Computed values

Calculations on InAg3 (I4/mmm, #139) with DFT-r2SCAN yield an unscreened plasma frequency of 8.72 eV, a root-mean-square Fermi velocity of 13.9 ×10⁵ m/s, a ρλ of 9.22 ×10⁻¹⁶ Ω m², a minimum plasma energy ħω_p of 8.65 eV, a plasma frequency along the direction where it is highest of 8.85 eV and a ρ0λ along the best axis of 8.89 ×10⁻¹⁶ Ω m².
With DFT-r2SCAN, we obtain for In3ZnZr2 (Cmmm, #65) an unscreened plasma frequency of 4.23 eV, a root-mean-square Fermi velocity of 5.91 ×10⁵ m/s, a ρλ of 16.7 ×10⁻¹⁶ Ω m², a minimum plasma energy ħω_p of 3.58 eV, a plasma frequency along the direction where it is highest of 4.89 eV and a ρ0λ along the best axis of 12.9 ×10⁻¹⁶ Ω m².